{"compound": "a single Mn adatom at an A step (with a square microfacet) of Cu(111)", "method": "DFT-PBEsol", "remark": "the same calculation in r2SCAN+rVV10 missed its lab check on barriers", "hopping barrier on the upper terrace [eV]": 0.034, "hopping barrier along the step's foot [eV]": 0.279, "barrier for descending the step by a hop, from its upper edge [eV]": 0.607, "Ehrlich-Schwoebel barrier by a hop (descent saddle less terrace saddle) [eV]": 0.598, "barrier for descending the step by exchange, from its upper edge [eV]": 0.372, "Ehrlich-Schwoebel barrier by exchange (descent saddle less terrace saddle) [eV]": 0.363}
{"compound": "single W atom adsorbed at a close-packed step of Ir(100)", "method": "DFT-PBEsol", "remark": "the same calculation in r2SCAN+rVV10 missed its lab check on barriers; the adatom is metastable, as it's lower once it enters or rearranges the surface", "hopping barrier on the upper terrace [eV]": 1.695, "hopping barrier along the step's foot [eV]": 1.254, "barrier for descending the step by a hop, from its upper edge [eV]": 2.229, "Ehrlich-Schwoebel barrier by a hop (descent saddle less terrace saddle) [eV]": 0.775, "barrier for descending the step by exchange, from its upper edge [eV]": 1.219, "Ehrlich-Schwoebel barrier by exchange (descent saddle less terrace saddle) [eV]": -0.236}
{"compound": "single Al atom adsorbed at the B step edge (triangular microfacet) of Mg(0001)", "method": "r2SCAN+rVV10", "remark": "this method missed its lab check on barriers; the adatom is metastable, as it's lower once it enters or rearranges the surface", "hopping barrier on the upper terrace [eV]": 0.015, "hopping barrier along the step's foot [eV]": 0.257, "barrier for descending the step by a hop, from its upper edge [eV]": 0.386, "Ehrlich-Schwoebel barrier by a hop (descent saddle less terrace saddle) [eV]": 0.371, "barrier for descending the step by exchange, from its upper edge [eV]": 0.003, "Ehrlich-Schwoebel barrier by exchange (descent saddle less terrace saddle) [eV]": -0.013}
{"compound": "one adsorbed Pt atom at a close-packed step edge of Pt(100)", "method": "RPBE", "remark": "the same calculation in r2SCAN+rVV10 missed its lab check on barriers", "hopping barrier on the upper terrace [eV]": 0.932, "hopping barrier along the step's foot [eV]": 0.632, "barrier for descending the step by a hop, from its upper edge [eV]": 0.997, "Ehrlich-Schwoebel barrier by a hop (descent saddle less terrace saddle) [eV]": -0.010, "barrier for descending the step by exchange, from its upper edge [eV]": 0.920, "Ehrlich-Schwoebel barrier by exchange (descent saddle less terrace saddle) [eV]": -0.087}
{"compound": "isolated Ag adatom at the A-type step (square microfacet) of Rh(111)", "method": "r2SCAN+rVV10", "remark": "this method missed its lab check on barriers; the slab's magnetism may be an artefact", "hopping barrier on the upper terrace [eV]": 0.088, "hopping barrier along the step's foot [eV]": 0.294, "barrier for descending the step by a hop, from its upper edge [eV]": 0.400, "Ehrlich-Schwoebel barrier by a hop (descent saddle less terrace saddle) [eV]": 0.364}